compound; case; functional; remark; result
the reaction MoF6* → MoF5* + F* on Mo(110) precovered with 10.7 O per nm²; 1.12 nm² cell; harmonic transition-state theory on optB88-vdW//rev-vdW-DF2; "the same calculation in rev-vdW-DF2 missed its lab check on clean surfaces' barriers; the layer rearranges into a higher form than its reference, and a lower one may exist; an adsorbed state may be short-lived; the layer has a lower arrangement that the search missed"; "log10(k1/s⁻¹), forward step, T = 200 °C 9.3; log10(k1/s⁻¹), forward step, T = 300 °C 9.9; log10(k1/s⁻¹), forward step, T = 400 °C 10.3"
loss of one Cl atom from adsorbed RhCl(PF₃)₂ to the Rh(211) surface, leaving Rh(PF₃)₂* and Cl*, at a silicon precoverage of 4.5 atoms per nm²; supercell area of 1.78 nm²; harmonic transition-state theory on optB88-vdW//rev-vdW-DF2; "the same calculation in rev-vdW-DF2 missed its lab check on clean surfaces' barriers; a bond is so stretched that an adsorbate may be little more than its pieces; it may split as it lands; the barrier may be far too high, as the path may not begin at the reactant's lowest pose; the barrier may be far too high, as the top wasn't joined to the reactant; no saddle, as the path falls straight to the products; may be too fast, as any rise to the separated fragments isn't counted"; "log10(k1/s⁻¹), forward step, T = 200 °C 9.5; log10(k1/s⁻¹), forward step, T = 300 °C 10.0; log10(k1/s⁻¹), forward step, T = 400 °C 10.3"
decomposition of adsorbed Hf(NH)F₄ to adsorbed HfF₄ and adsorbed NH on Hf/N-terminated HfN(100); -; harmonic transition-state theory on rev-vdW-DF2; this method missed its lab check on barriers; "log10(k1/s⁻¹), forward step, T = 200 °C -12.0; log10(k1/s⁻¹), forward step, T = 300 °C -7.6; log10(k1/s⁻¹), forward step, T = 400 °C -4.6; common logarithm of the rate constant of the back reaction in s⁻¹ per site, at 300 °C and unit coverages 9.2"
OC(O)CC(O)O(ads) → CC(O)O(ads) + CO₂(ads) on Ir(100); -; harmonic transition-state theory on optB88-vdW//rev-vdW-DF2; the same calculation in rev-vdW-DF2 missed its lab check on barriers; "log10(k1/s⁻¹), forward step, T = 200 °C 1.6; log10(k1/s⁻¹), forward step, T = 300 °C 3.7; log10(k1/s⁻¹), forward step, T = 400 °C 5.2; common logarithm of the rate constant of the back reaction in s⁻¹ per site, at 300 °C and unit coverages 6.7"
reaction Ru(chd)(CO)3* → Ru(cyclo[CH2CHCHCHCHCH])(CO)3* + H* on Ru(10-15) precovered with 11.8 H per nm²; 1.69 nm² cell, chd: 1,3-cyclohexadiene; harmonic transition-state theory on optB88-vdW//rev-vdW-DF2; "the same calculation in rev-vdW-DF2 missed its lab check on clean surfaces' barriers; an adsorbed state may be short-lived; may be too fast, as any rise to the separated fragments isn't counted"; "log10(k1/s⁻¹), forward step, T = 200 °C 8.7; log10(k1/s⁻¹), forward step, T = 300 °C 9.6; log10(k1/s⁻¹), forward step, T = 400 °C 10.3"
surface reaction SiF₃CH₃_ads → SiF₂CH₃_ads + F_ads on C54-type TiSi₂(131) terminated by both Si and Ti atoms (axis convention a < b < c); -; harmonic transition-state theory on RPBE//rev-vdW-DF2; DFT didn't follow the whole path; "log10(k1/s⁻¹), forward step, T = 200 °C 6.7; log10(k1/s⁻¹), forward step, T = 300 °C 7.7; log10(k1/s⁻¹), forward step, T = 400 °C 8.4; common logarithm of the rate constant of the back reaction in s⁻¹ per site, at 300 °C and unit coverages 1.1; log10 of the probability of reaction per surface impingement from the gas at 300 °C -7.0"
reaction Ni(tmeda)Cl* + AlH(CH3)2Cl* → Ni(tmeda)(CH3)Cl* + AlH(CH3)Cl* on Al-terminated NiAl(100); tmeda: tetramethylethylenediamine; harmonic transition-state theory on r2SCAN+rVV10//rev-vdW-DF2; "the same calculation in rev-vdW-DF2 missed its lab check on barriers; a bond is so stretched that an adsorbate may be little more than its pieces; only an estimate, as no saddle converged"; "log10 of the site-normalized forward rate constant in s⁻¹ at unit coverages, 200 °C 3.6; log10 of the site-normalized forward rate constant in s⁻¹ at unit coverages, 300 °C 5.1; log10 of the site-normalized forward rate constant in s⁻¹ at unit coverages, 400 °C 6.2; common logarithm of the rate constant of the back reaction in s⁻¹ per site, at 300 °C and unit coverages 9.8"
reaction (Cp)* → CHCHCHCHCH* on Al/Ru-terminated RuAl(110); -; harmonic transition-state theory on rev-vdW-DF2; this method missed its lab check on barriers; "log10(k1/s⁻¹), forward step, T = 200 °C 4.3; log10(k1/s⁻¹), forward step, T = 300 °C 5.8; log10(k1/s⁻¹), forward step, T = 400 °C 6.8; 300 °C reverse rate constant, log10(k/s⁻¹) 7.3"
the reaction SiClI2* → SiI2* + Cl* on Mo/Si-terminated tetragonal MoSi2(110); -; harmonic transition-state theory on rev-vdW-DF2; this method missed its lab check on barriers; "log10(k1/s⁻¹), forward step, T = 200 °C 6.8; log10(k1/s⁻¹), forward step, T = 300 °C 7.8; log10(k1/s⁻¹), forward step, T = 400 °C 8.5; common logarithm of the rate constant of the back reaction in s⁻¹ per site, at 300 °C and unit coverages 7.5"